DFT results

Task: estimate the r2SCAN meta-GGA result for Al₄ZnCu₁₅ (P4/mmm).
Answer: average net Bader charge per Cu atom -0.44 e, average net Bader charge per Zn atom 0.22 e and average net Bader charge per Al atom 1.61 e